First-principles data

[r2SCAN] Ga₂Pd₂MgY (P3̄m1): real permittivity ε′ at 633 nm = -12, ε″(633 nm) = 9.8
[r2SCAN+SOC] CuCs₂Cl₃ (C2/c): r2SCAN Eg w/ SOC = 3.04 eV
[r2SCAN] NiTi₃Hf₃Sb₂ (P6̄2m): Fermi-level density of states g(EF) in the presence of SOC = 0.66 per eV per atom
[r2SCAN] IrNiSc₃ (Pmmn): position of the reflectivity dip = 420 nm, reflectivity at the dip = 44 %
[r2SCAN+rVV10] Cs₃HIF (P2₁/m): density of states effective mass for electrons = 1.9 m_e, effective density of states in the conduction band at 300 K = 6.4e+19 cm⁻³, energy difference between the first and second conduction bands = 0.05 eV, hole mass = 15 m_e, density-of-states mass md* for holes = 16 m_e, effective valence band density of states (300 K) = 1.7e+21 cm⁻³
[r2SCAN] RuPrBa₂O₆ (C2/m): Ru–O nearest-neighbor distance = 1.96 Å, Pr–O nearest-neighbor distance = 2.34 Å, Ba–O nearest-neighbor distance = 2.76 Å
[r2SCAN shifted to the HSE06 gap] WPuRbO₆ (Imma): refractive index extrapolated to infinite wavelength = 2.17, ε_inf = 4.72, refractive index at a wavelength of 589 nm = 2.32, static electronic birefringence = 0.135, birefringence value (Δn) at λ = 589 nm = 0.223, direct-transition absorption onset at α = 1 × 10⁴ cm⁻¹ = 2.52 eV
[r2SCAN] NdPdSb2 (P4/nmm): average atomic basin volume of neodymium from Bader analysis = 20.7 Å3, average atomic basin volume of palladium from Bader analysis = 19.5 Å3, average atomic basin volume of antimony from Bader analysis = 29.7 Å3